| formula | space group | theory | Sommerfeld coefficient γ [mJ/(mol K²)] |
|---|---|---|---|
| Li3PtGe3 | P-4m2 | PBEsol with the coupling to phonons | 4.08 |
| Nb2B2C | R-3m | PBEsol with the coupling to phonons | 8.61 |